DFT results

Task: estimate the r2SCAN result for Zr₂Sb (space group I4/mmm, no. 139).
Answer: root mean square electron velocity on the Fermi surface 0.45 ×10⁶ m/s, Allen–Dynes logarithmically averaged phonon energy 13 meV, λ-weighted rms phonon frequency √⟨ω²⟩ 17 meV, Eliashberg function moment 2∫ω α²F(ω) dω 120 meV², median phonon energy weighted by α²F(ω)/ω 15 meV and highest phonon energy ħω_max 32 meV

Q: What does r2SCAN give for La₆Sn₃O₂ (space group I4/mmm, no. 139)?
A: The root mean square electron velocity on the Fermi surface is 0.32 ×10⁶ m/s, the Allen–Dynes logarithmically averaged phonon energy is 13 meV, the λ-weighted rms phonon frequency √⟨ω²⟩ is 18 meV, the Eliashberg function moment 2∫ω α²F(ω) dω is 120 meV², the median phonon energy weighted by α²F(ω)/ω is 12 meV and the highest phonon energy ħω_max is 40 meV.

Q: What does PBEsol with spin–orbit coupling give for LaPt₅ (space group P6/mmm, no. 191)?
A: The root mean square electron velocity on the Fermi surface is 0.41 ×10⁶ m/s, the Allen–Dynes logarithmically averaged phonon energy is 10 meV, the λ-weighted rms phonon frequency √⟨ω²⟩ is 12 meV, the Eliashberg function moment 2∫ω α²F(ω) dω is 66 meV², the median phonon energy weighted by α²F(ω)/ω is 9.7 meV and the highest phonon energy ħω_max is 30 meV.

Task: estimate the r2SCAN result for DyZn₅ (space group P6/mmm, no. 191).
Answer: root mean square electron velocity on the Fermi surface 0.79 ×10⁶ m/s, Allen–Dynes logarithmically averaged phonon energy 11 meV, λ-weighted rms phonon frequency √⟨ω²⟩ 14 meV, Eliashberg function moment 2∫ω α²F(ω) dω 79 meV², median phonon energy weighted by α²F(ω)/ω 11 meV and highest phonon energy ħω_max 34 meV

Task: estimate the r2SCAN result for ScRhGa₅ (space group P4/mmm, no. 123).
Answer: root mean square electron velocity on the Fermi surface 0.82 ×10⁶ m/s, Allen–Dynes logarithmically averaged phonon energy 15 meV, λ-weighted rms phonon frequency √⟨ω²⟩ 18 meV, Eliashberg function moment 2∫ω α²F(ω) dω 120 meV², median phonon energy weighted by α²F(ω)/ω 16 meV and highest phonon energy ħω_max 36 meV

Q: What does r2SCAN give for YScPd (space group Pnma, no. 62)?
A: The root mean square electron velocity on the Fermi surface is 0.21 ×10⁶ m/s, the Allen–Dynes logarithmically averaged phonon energy is 11 meV, the λ-weighted rms phonon frequency √⟨ω²⟩ is 15 meV, the Eliashberg function moment 2∫ω α²F(ω) dω is 98 meV², the median phonon energy weighted by α²F(ω)/ω is 11 meV and the highest phonon energy ħω_max is 28 meV.

Q: What does r2SCAN give for YSn₂ (space group Cmcm, no. 63)?
A: The root mean square electron velocity on the Fermi surface is 0.81 ×10⁶ m/s, the Allen–Dynes logarithmically averaged phonon energy is 11 meV, the λ-weighted rms phonon frequency √⟨ω²⟩ is 13 meV, the Eliashberg function moment 2∫ω α²F(ω) dω is 74 meV², the median phonon energy weighted by α²F(ω)/ω is 12 meV and the highest phonon energy ħω_max is 23 meV.

Task: estimate the r2SCAN result for B2 PdIn.
Answer: root mean square electron velocity on the Fermi surface 1.18 ×10⁶ m/s, Allen–Dynes logarithmically averaged phonon energy 8.6 meV, λ-weighted rms phonon frequency √⟨ω²⟩ 10 meV, Eliashberg function moment 2∫ω α²F(ω) dω 51 meV², median phonon energy weighted by α²F(ω)/ω 8.0 meV and highest phonon energy ħω_max 21 meV

Task: estimate the PBEsol with spin–orbit coupling result for Cu3Au-type ZrIr₃.
Answer: root mean square electron velocity on the Fermi surface 0.50 ×10⁶ m/s, Allen–Dynes logarithmically averaged phonon energy 16 meV, λ-weighted rms phonon frequency √⟨ω²⟩ 18 meV, Eliashberg function moment 2∫ω α²F(ω) dω 120 meV², median phonon energy weighted by α²F(ω)/ω 17 meV and highest phonon energy ħω_max 28 meV

Q: What does PBEsol with spin–orbit coupling give for Y₂HfN₃ (space group P3̄m1, no. 164)?
A: The root mean square electron velocity on the Fermi surface is 0.88 ×10⁶ m/s, the Allen–Dynes logarithmically averaged phonon energy is 36 meV, the λ-weighted rms phonon frequency √⟨ω²⟩ is 45 meV, the Eliashberg function moment 2∫ω α²F(ω) dω is 720 meV², the median phonon energy weighted by α²F(ω)/ω is 51 meV and the highest phonon energy ħω_max is 70 meV.

Task: estimate the r2SCAN result for Sc2Pt (space group Pnma).
Answer: root mean square electron velocity on the Fermi surface 0.19 ×10⁶ m/s, Allen–Dynes logarithmically averaged phonon energy 12 meV, λ-weighted rms phonon frequency √⟨ω²⟩ 17 meV, Eliashberg function moment 2∫ω α²F(ω) dω 140 meV², median phonon energy weighted by α²F(ω)/ω 12 meV and highest phonon energy ħω_max 33 meV

Task: estimate the PBEsol with spin–orbit coupling result for ThRu (space group Cmcm).
Answer: root mean square electron velocity on the Fermi surface 0.42 ×10⁶ m/s, Allen–Dynes logarithmically averaged phonon energy 11 meV, λ-weighted rms phonon frequency √⟨ω²⟩ 13 meV, Eliashberg function moment 2∫ω α²F(ω) dω 61 meV², median phonon energy weighted by α²F(ω)/ω 12 meV and highest phonon energy ħω_max 22 meV

Q: What does r2SCAN give for Pd₃S₈ (space group R3̄, no. 148)?
A: The root mean square electron velocity on the Fermi surface is 0.51 ×10⁶ m/s, the Allen–Dynes logarithmically averaged phonon energy is 18 meV, the λ-weighted rms phonon frequency √⟨ω²⟩ is 26 meV, the Eliashberg function moment 2∫ω α²F(ω) dω is 300 meV², the median phonon energy weighted by α²F(ω)/ω is 20 meV and the highest phonon energy ħω_max is 65 meV.

Q: What does PBEsol with spin–orbit coupling give for ScRhSb (space group F4̄3m, no. 216)?
A: The root mean square electron velocity on the Fermi surface is 0.39 ×10⁶ m/s, the Allen–Dynes logarithmically averaged phonon energy is 16 meV, the λ-weighted rms phonon frequency √⟨ω²⟩ is 19 meV, the Eliashberg function moment 2∫ω α²F(ω) dω is 150 meV², the median phonon energy weighted by α²F(ω)/ω is 18 meV and the highest phonon energy ħω_max is 30 meV.

Task: estimate the r2SCAN result for Nb₅Sb₄ (space group I4/m, no. 87).
Answer: root mean square electron velocity on the Fermi surface 0.35 ×10⁶ m/s, Allen–Dynes logarithmically averaged phonon energy 16 meV, λ-weighted rms phonon frequency √⟨ω²⟩ 19 meV, Eliashberg function moment 2∫ω α²F(ω) dω 130 meV², median phonon energy weighted by α²F(ω)/ω 16 meV and highest phonon energy ħω_max 32 meV

Q: What does r2SCAN give for shandite-type Pd₃Tl₂S₂?
A: The root mean square electron velocity on the Fermi surface is 0.37 ×10⁶ m/s, the Allen–Dynes logarithmically averaged phonon energy is 8.5 meV, the λ-weighted rms phonon frequency √⟨ω²⟩ is 15 meV, the Eliashberg function moment 2∫ω α²F(ω) dω is 96 meV², the median phonon energy weighted by α²F(ω)/ω is 8.1 meV and the highest phonon energy ħω_max is 43 meV.